Computed values

trigonal GeSSe (P3m1) by LDA → lowest zone-center optical phonon frequency (negative if imaginary) 141.3 cm⁻¹